DFT results

- freestanding (111)-oriented ZrO2 thin film 5 cation layers thick, cut from the ferroelectric orthorhombic Pca2_1 phase, top and bottom surfaces each with 1 adsorbed HF per 46 Å² cell, polar direction c: r2SCAN+rVV10 (remark: not checked against measurements; includes the effect of the field from its faces' net charge; it may have no barrier to the lower form; only metastable) half the slab's total excess 2D stress perpendicular to the 7.17 Å lattice vector (tensile positive) 1.28 N/m, magnitude of the excess shear stress per face along the 7.17 Å cell edge 0.16 N/m